* double perovskite Ca2FeMoO6: r2SCAN+U density 4.66 g/cm³, energy above competing phases 15 meV/atom
* monoclinic P8Cl (C2/m): r2SCAN+rVV10 density 2.52 g/cm³, cohesive energy 3.41 eV/atom
* orthorhombic ErSF (Pnma): DFT (PBE) density 6.22 g/cm³, energy above competing phases -4 meV/atom [measured: ErSF (tetragonal PbFCl type, P4/nmm): density 7.63 g/cm³ (X-ray density)]
* ZnIr2Te4 (Fd-3m): r2SCAN meta-GGA density 8.96 g/cm³, energy above competing phases 33 meV/atom, cohesive energy 3.89 eV/atom
* Na2MnGe2Se6 (I4/mcm): r2SCAN+rVV10 density 4.20 g/cm³, energy above competing phases 6 meV/atom, cohesive energy 3.47 eV/atom [measured: Na2MnGe2Se6 (tetragonal): density 4.15 g/cm³ (153 K, X-ray density, X-ray diffraction)]
* cubic Y4Sn3 (I-43d): DFT (PBE) density 5.87 g/cm³, energy above competing phases 11 meV/atom, cohesive energy 4.53 eV/atom, states at Fermi level 0.15 per eV per atom
* PuO3 (Pm-3m): r2SCAN meta-GGA density 7.08 g/cm³, cohesive energy 5.40 eV/atom, states at Fermi level 0.597 per eV per atom
* Sr2Fe2O5 (Pnma): r2SCAN+U density 4.98 g/cm³, energy above competing phases -17 meV/atom
* Ta3SI7 (P3m1): r2SCAN+rVV10 density 7.24 g/cm³, energy above competing phases -9 meV/atom, cohesive energy 4.14 eV/atom
* orthorhombic Tl3SrBr5 (P212121): r2SCAN+rVV10 density 6.23 g/cm³, energy above competing phases 7 meV/atom, cohesive energy 3.27 eV/atom
* K2CuO3 (Cmcm): r2SCAN meta-GGA density 2.97 g/cm³, energy above competing phases 210 meV/atom, cohesive energy 3.31 eV/atom
* orthorhombic LiGaSi2O6 (Ibam): r2SCAN meta-GGA density 2.88 g/cm³, energy above competing phases 19 meV/atom, cohesive energy 5.78 eV/atom
* LiNbO3-type LiOsO3 (R3c): r2SCAN meta-GGA density 8.33 g/cm³, energy above competing phases -35 meV/atom, cohesive energy 5.16 eV/atom
* MgIn2S4 (Imma): r2SCAN+rVV10 density 4.12 g/cm³, energy above competing phases -15 meV/atom, cohesive energy 3.83 eV/atom [measured: MgIn2S4 (spinel, Fd-3m): density 4.132 g/cm³ (X-ray density)]
* K3LiPd2O6 (C2/m), no spin: DFT (PBE) density 4.63 g/cm³, cohesive energy 3.58 eV/atom
* orthorhombic NiTa3O8 (Amm2): DFT (PBE) density 8.75 g/cm³, energy above competing phases 190 meV/atom, cohesive energy 6.87 eV/atom, states at Fermi level 0.45 per eV per atom